crystal, symmetry, system, functional, on-site force constant of Ge along the softest direction [eV/Å²], on-site force constant of Ge along the intermediate principal axis [eV/Å²], maximum principal value of the onsite force-constant tensor Φ_ii of the germanium atom [eV/Å²]
4H-SiC, P63mc, "Ge on Si's site, 4H polytype, hexagonal (h) Si site, neutral", HSE06 hybrid DFT, 25.5, 26.3, 26.3